{"compound": "C5H5CoN2S2", "space_group": "P21/c", "method": "r²SCAN+rVV10", "mean Bader charge (Co) [e]": 0.83, "mean Bader charge (C) [e]": -0.13, "mean Bader charge (N) [e]": -1.37, "mean Bader charge (H) [e]": 0.13, "mean Bader charge (S) [e]": 0.97}
{"compound": "SiY2", "space_group": "Pnma", "method": "r2SCAN", "mean Bader charge (Y) [e]": 1.28, "mean Bader charge (Si) [e]": -2.56}
{"compound": "C2SSnY4", "space_group": "P-6m2", "method": "r2SCAN", "mean Bader charge (Y) [e]": 1.80, "mean Bader charge (Sn) [e]": -1.15, "mean Bader charge (C) [e]": -2.30, "mean Bader charge (S) [e]": -1.46}
{"compound": "La2MnS6Sc", "space_group": "P21/c", "method": "r2SCAN", "mean Bader charge (La) [e]": 1.96, "mean Bader charge (Mn) [e]": 1.36, "mean Bader charge (Sc) [e]": 1.85, "mean Bader charge (S) [e]": -1.19}
{"compound": "GdPdSn", "space_group": "Pnma", "method": "r2SCAN", "mean Bader charge (Gd) [e]": 1.57, "mean Bader charge (Pd) [e]": -1.16, "mean Bader charge (Sn) [e]": -0.40}
{"compound": "NbSnTa14", "space_group": "Cmmm", "method": "r2SCAN", "mean Bader charge (Ta) [e]": 0.05, "mean Bader charge (Nb) [e]": 0.17, "mean Bader charge (Sn) [e]": -0.88}
{"compound": "Mo5NbTa2", "space_group": "I4/mmm", "method": "r2SCAN", "mean Bader charge (Ta) [e]": 0.57, "mean Bader charge (Nb) [e]": 0.65, "mean Bader charge (Mo) [e]": -0.36}
{"compound": "La3Ni7Zn2", "space_group": "R-3m", "method": "r2SCAN", "mean Bader charge (La) [e]": 1.24, "mean Bader charge (Ni) [e]": -0.51, "mean Bader charge (Zn) [e]": -0.07}